Rh at an Ti site in a-TiSi, mean of the per-site values by PBEsol on r²SCAN geometries (remark: not checked against measurements; a learned potential made the glass; some hops don't start from their lowest state; some hops differ from the host atom's; sites were chosen for an easy hop of the host's atom) => binding energy to a neighbouring Ti vacancy (positive if they attract) -0.30 eV, activation energy of the vacancy hop relative to Ti's own (barrier difference less binding) 0.04 eV